First-principles data

When the tetragonal P42/nmc phase of Hf0.5Zr0.5O2 with Y (6.25% of cation sites) and Sc (6.25% of cation sites), charge-balanced by vacancies on 3.12% of the O sublattice (stress-free, one quasi-random Hf14Zr14Y2Sc2O62 cell) is calculated with r2SCAN+rVV10 (remark: not checked against measurements), the shortest lattice parameter of the pseudocubic cell is 5.085 angstrom, the intermediate pseudocubic lattice constant is 5.086 angstrom and the largest of the three pseudocubic cell lengths is 5.144 angstrom.
When an O atom (bonded to 2 Si at 1.64 to 1.65 Å with an angle of 129°; 3.2 Å into the amorphous SiO2 from the electrode's outer plane) in a stack of amorphous SiO2 between Ru(0001) electrodes with 1.1 more O per nm² is calculated with PBEsol ΔSCF on r2SCAN geometries (remark: atoms' shifts narrowly missed their lab check; one small model of the interface; the shift's zero is unsure by a few tenths of an eV), the ΔEB(O 1s) relative to the a-SiO2 average taken 3–5.5 Å from the metal electrode is -0.57 eV, the initial-state O 1s CLS relative to the average line 3 to 5.5 Å into the amorphous SiO2 from the metal is 0.10 eV and the core-hole screening contribution to the O 1s shift with respect to the average line in the amorphous SiO2 between 3 and 5.5 Å from the metal is -0.67 eV.